* KGaO₂ (No. 194): DFT-r2SCAN average electron effective mass 0.34 m_e
* CsLiZnSe₂ (No. 119): DFT-r2SCAN average electron effective mass 0.23 m_e
* K2SF6 (Fm-3m): WC average electron effective mass 1.47 m_e
* SrLi₂Te₂ (No. 139): DFT-PBEsol (remark: doubtful) average electron effective mass 0.33 m_e
* Mg₂Zn₂SeTe₃ (No. 115): DFT-r2SCAN average electron effective mass 0.18 m_e
* K₂NaTa₃O₉ (No. 164): DFT-PBEsol average electron effective mass 0.39 m_e
* CsRbCa₂Sb₂ (No. 99): DFT (LDA) average electron effective mass 0.58 m_e
* Sn₆Si₅Ge (No. 8): DFT-r2SCAN average electron effective mass 0.13 m_e